Calculated properties

## Bi2Te3-type diindium tritelluride [R-3m], -2.4% uniaxial strain parallel to [0001]
r²SCAN+D3(BJ) results
mean transverse normal strain: 0.497 %

## rhombohedral AgF6Na [R-3], +1% uniaxial strain parallel to [1-100]
r2SCAN results
mean transverse normal strain: -0.305 %

## rhombohedral GeSe6SiZn2 [R3], +1.5% uniaxial strain parallel to [0001]
r²SCAN+D3(BJ) results
mean transverse normal strain: -0.086 %

## trigonal HfSe3TeZr [P3m1], -2.25% uniaxial strain parallel to [1-100]
r²SCAN+D3(BJ) results
mean transverse normal strain: 0.453 %

## rhombohedral Al2B2GaSb5 [R3m], -1% uniaxial strain parallel to [0001]
r2SCAN results
mean transverse normal strain: 0.221 %

## MgCd3SeTe3 [P3m1], -0.75% uniaxial strain along [11-20]
HSE06 results
mean transverse normal strain: 0.247 %

## tetragonal AlBCu2Se4 [I-4], +1.5% uniaxial strain parallel to [001]
HSE06 results
mean transverse normal strain: -0.549 %

## In5AlAs6 [P3m1], -0.75% uniaxial strain along [1-100]
r2SCAN results
mean transverse normal strain: 0.200 %

## tetragonal BIn2P3 [I-4m2], -1.5% uniaxial strain parallel to [001]
r2SCAN results
mean transverse normal strain: 0.540 %

## tetragonal AsB2Sb [P-4m2], -1.5% uniaxial strain parallel to [001]
r2SCAN results
mean transverse normal strain: 0.336 %

## 2H-silicon carbide, -1.2% uniaxial strain parallel to [1-100]
r2SCAN results
mean transverse normal strain: 0.159 %

## hexagonal delafossite CuO2Sc, -3% uniaxial strain parallel to [1-100]
r2SCAN results
mean transverse normal strain: 0.689 %

## hexagonal CoRuTa [P63/mmc], +1.5% uniaxial strain parallel to [0001]
r2SCAN results
mean transverse normal strain: -0.359 %

## rhombohedral ordered AlAs0.5Sb0.5 [R3m], -0.5% uniaxial strain parallel to [11-20]
r2SCAN results
mean transverse normal strain: 0.119 %

## GaAl4P2As3 [I-4m2], -0.75% uniaxial strain along [110]
r2SCAN results
mean transverse normal strain: 0.242 %

## tetragonal ordered Ba0.75Ca0.25Se [P4/mmm], -4.5% uniaxial strain parallel to [110]
r2SCAN results
mean transverse normal strain: 0.670 %